First-principles data

compound  symmetry  system  method  result
La2O6TiZn (0 1 0) surface  P21/c  5.6 Å film  hybrid DFT (HSE06)  mean distance to the nearest neighbour 1.984 Å; distance between the film's outermost nuclei 4.772 Å; shortest distance between two atoms 1.818 Å
ordered Hf0.25Zr0.75S2  P2/m  2D form, 2 layers  r2SCAN+D3(BJ)  mean distance to the nearest neighbour 2.554 Å; height between the outermost atoms 8.756 Å; mean spacing of the layers 5.866 Å
WMoS3Se  P2/m  sheet, 2 layers  HSE06+D3  mean distance to the nearest neighbour 2.406 Å; height between the outermost atoms 9.624 Å; mean spacing of the layers 6.462 Å
O2Si  -  (10-11) slab, about 14 Å thick, with S for the outermost O  DFT (PBEsol)  mean distance to the nearest neighbour 1.646 Å; height between the outermost atoms 13.23 Å; distance from a replaced site to the nearest atom of the rest of the film 2.117 Å